Computed values

Compound; Case; Functional; Remark; Oxygen–oxygen bond length [Å]; Largest harmonic vibrational wavenumber with only the defect atoms free to move [1/cm]; Mean Bader charge on those oxygen atoms [e]
self-trapped holes (a peroxide at charge +2) in amorphous InGaZnO4; charge +2, as a peroxide ion, with O bonded to Zn at 1.98 Å, Zn at 2.15 Å, and O bonded to Ga at 1.96 Å, Zn at 2.04 Å; r²SCAN; "a learned potential made the glass; the holes would rather be in the valence band"; 1.509; 794; -0.69